{"compound": "the gas-phase dissociative ionization e⁻ + RhCl → Rh + Cl⁺ + 2 e⁻", "method": "B2GP-PLYP-D3(BJ)//ωB97X-D3(BJ)", "remark": "not checked against measurements; a ground state's spin is unsure; an atom's spin-orbit lowering may be too small", "thermochemical threshold energy at 0 K [eV]": 16.36}
{"compound": "CCCCC adsorbed on Ru/Si-terminated CsCl-type RuSi(110)", "method": "optB88-vdW//rev-vdW-DF2", "remark": "the same calculation in rev-vdW-DF2 missed its lab check", "formation energy (against CH4(g) and H2(g)) [eV]": 10.22}
{"compound": "dissociative electron ionisation of an isolated OsO₂F₂ molecule into OsOF₂⁺, atomic oxygen and 2 outgoing electrons", "method": "r2SCAN-D4//ωB97X-D3(BJ)", "remark": "not checked against measurements", "thermochemical threshold energy at 0 K [eV]": 14.72}
{"compound": "amorphous InGaZnO_x (In/Ga/Zn molar ratio 1/3/2)", "system": "O atom (bonded to 1 In, 1 Ga and 2 Zn; 2.94 Å from the defect) at interstitial H (charge -1; as H on metal; nearest metals Zn at 1.6 Å, Ga at 2.2 Å, Zn at 2.7 Å, Ga at 2.9 Å and In at 3.0 Å)", "method": "HSE06 on r2SCAN geometries", "remark": "such values missed their lab check; a learned potential made the glass; usually not the lowest form at this charge", "quadrupole coupling C_Q of ¹⁷O [MHz]": 2.91}
{"compound": "amorphous InGaZnO4 (cooled at 270 K/ps)", "system": "O atom (neighbours Zn at 1.99 Å (which has 4 O), In at 2.13 Å (5 O), In at 2.29 Å (5 O), In at 2.37 Å (6 O)), defect-free, quenched sample 3, 1 eV broadening, energy scale calibrated to ZnO's measured peak", "method": "r2SCAN with half a core hole", "remark": "such values missed their lab check; a learned potential made the glass", "onset of the O K-edge absorption (where the cross-section reaches 0.25 Mb) [eV]": 531.24, "centroid of the O K-edge absorption (over 528 to 548 eV) [eV]": 538.12, "peak energy of the O K-edge absorption (1st of 4 peaks) [eV]": 533.3, "peak energy of the O K-edge absorption (2nd of 4 peaks) [eV]": 535.9, "peak energy of the O K-edge absorption (3rd of 4 peaks) [eV]": 538.0, "peak energy of the O K-edge absorption (4th of 4 peaks) [eV]": 544.0}
{"compound": "hydrogenated amorphous silicon carbonitride (SiCN:H) with 39% H (modelled as Si36N22C28H54)", "system": "one CO2 molecule, at one cell's bottleneck, in a ring of 13 Si, 10 C and 3 N atoms, centred 1.98 Å from the nearest atom of the undisturbed glass, closest contact O to H 2.27 Å, at the transition state", "method": "r2SCAN+rVV10", "remark": "the glass is a bond-switching model; for the intact gas, which may also react with the glass", "Bader charge of the molecule [e]": -0.04, "longest bond length in the molecule [Å]": 1.169, "largest displacement of an atom of the glass [Å]": 0.86, "strain energy of the glass [eV]": 0.22}
{"compound": "HF adsorbed on fluorinated wurtzite ZnO(0001), with 5.6 bridging F per nm²", "system": "coverage 0.92 per nm², intact", "method": "HSE06-D3//r2SCAN+rVV10", "remark": "not checked against measurements; the slab has an unscreened polarization field; a bond of the surface opens", "adsorption energy (negative if bound) [eV]": -0.93}
{"compound": "monoclinic HfO₂", "system": "Si-Cu pair (Si_Hf–Cuᵢ), most stable configuration of each charge state", "method": "DD-r2SCAN", "remark": "not checked against measurements", "relaxation volume (charge +3, Fermi level at the valence band top) [Å³]": 0.8, "relaxation volume (charge +3, Fermi level at the conduction band bottom) [Å³]": 4.6, "slope of the formation energy with tensile biaxial strain in the (001) plane (charge +3, Fermi level at the valence band top) [meV/%]": 120, "slope of the formation energy with tensile strain under uniaxial stress along [100] (charge +3, Fermi level at the valence band top) [meV/%]": 87}
{"compound": "reaction Al(Cp)* → Al* + (Cp)* on Al-terminated θ-CuAl2(001)", "method": "harmonic transition-state theory on RPBE//rev-vdW-DF2", "remark": "no saddle was found on the path", "log10 of the forward rate constant in s⁻¹ (200 °C)": 2.2, "log10 of the forward rate constant in s⁻¹ (300 °C)": 3.9, "log10 of the forward rate constant in s⁻¹ (400 °C)": 5.2, "log10 of the backward rate constant in s⁻¹ (300 °C, per site at unit coverages)": 3.4, "log10 of the reaction probability per collision from the gas (300 °C)": -5.0}
{"compound": "Ga-doped layered hexagonal Al₀.₆₇Sc₀.₃₃N (8.33% of cation sites, layers held flat)", "system": "zero stress, one Al₂₈Sc₁₆Ga₄N₄₈ special quasirandom structure (SQS)", "method": "DFT (LDA)", "remark": "not checked against measurements", "energy relative to the wurtzite phase [meV per formula unit]": 52.5}
{"compound": "amorphous SiO2 with 4.1 OH per nm²", "system": "etch step (*O)2Si(OH)2 + H2O(g) → (*O)Si(OH)3 + *OH (H2O breaking the Si-O back bond, with a neighbouring group of the surface as the proton's relay; once the site has reacted with 1 H2O), at the Si that starts bonded to O at 1.62, O at 1.63, O at 1.63 and O at 1.64 Å, whose 1.64 Å bond breaks, 1.45 nm² cell", "method": "RPBE//r2SCAN+rVV10", "remark": "not checked against measurements; one patch of a glass that a learned potential made; one site of one small amorphous model; the surface is metastable, as it has a lower form", "adsorption energy before reaction (negative if bound) [eV]": -0.36, "reaction energy (from the separated reactants to the product) [eV]": -0.20, "reaction energy (from the separated reactants to the product, at the best site found) [eV]": -0.52}
{"compound": "antipolar Pbca phase of HfO₂ with Al substituted on 6.25% of the cation sites and 1.56% of the O sites vacant for charge compensation", "system": "in-plane cell vectors of the polar phase's (001) plane scaled by -3% biaxial strain, own orientation of lowest energy, one special quasi-random Hf₃₀Al₂O₆₃ cell", "method": "r2SCAN+rVV10", "remark": "not checked against measurements", "shortest edge of the pseudocubic cell [Å]": 4.848, "middle edge of the pseudocubic cell [Å]": 5.066, "longest edge of the pseudocubic cell [Å]": 5.230}